DFT results

| crystal | system | method | maximum Cl-Sc-N angle [degrees] |
|---|---|---|---|
| gaseous ScCl3(NMe3)⁻ | doublet, anion of: trichloro(trimethylamine)scandium | ωB97X-D3(BJ) | 122 |